r2SCAN gives Tl on the In site (TlIn) (site 1 of 4) in monoclinic indium gallium aluminum antimonide In4GaAlSb6 (C2) (substitution level 1/12) a mean distance from the doped site to its 6 nearest neighbours of 3.136 Å.

PBEsol predicts that monoclinic Zr6C3O2 (C2/m) has a volume of 13.4 Å³/atom.

LDA predicts that a neutral Se antisite on the Sn site (SeSn) (site 2 of 2) in trigonal TaSn2S3Se3 (P3m1) (relative to the pure elements, supercell of 36 atoms) (remark: doubtful: it includes the strain energy of another functional's geometry) has a defect formation energy of 1.68 eV.

WC gives the neutral Hf self-interstitial (Hf_i) in monoclinic ordered HfS1.5Se0.5 (Pm) (relative to the pure elements, supercell of 24 atoms) (remark: doubtful: it includes the strain energy of another functional's geometry) a defect formation energy of -1.24 eV.

MACE-MPA-0 (machine-learned potential) predicts that tetragonal MnSn4TeSe4 (I4/m) has a volume of 27.3 Å³/atom.

HSE06 gives Na on the Sr site (NaSr) in orthorhombic strontium scandium titanium oxide SrSc2TiO6 (Pmn2_1) (substitution level 1/4) a substitution energy of 4.34 eV.

HSE06 gives the (010) surface plane of monoclinic lanthanum gallium silicide La3GaSi (P2_1/m) (9.7 Å thick film) (remark: doubtful: it includes the strain energy of another functional's geometry) a surface energy of 0.91 J/m2.

r2SCAN+D4 predicts that a two-dimensional (2D) nanosheet of orthorhombic silicon diarsenide (Pbam) (3L) has an electron affinity of 3.92 eV.

PBEsol gives Ge substituting for O (site 3 of 4) in NbVO5 (Pnma) (1 in 20) a substitution energy of 5.79 eV.

r2SCAN-L predicts that Au on the Pt site (AuPt) in rhombohedral intermetallic Nb7Pt (R-3m) (substitution level 1/4) has a density of states within about 0.4 eV of the Fermi level of 0.865 states/eV per atom.

MS-PBEl predicts that a (11-20)-cut slab of magnesium lead sulfide Mg2PbS3 (around 8 Å in thickness, indices relative to the ordered structure's axes) has an electron affinity of 2.91 eV.

r2SCAN predicts that cubic intermetallic Mg3Gd (Fm-3m) (remark: not the ground state) has a density of states within about 0.2 eV of the Fermi level of 0.400 states/eV per atom, a mean Fermi velocity of 6.413 10⁵ m/s, a spin polarisation near the Fermi level of 22.67 % and a largest spin moment on one atom of 7.293 μB.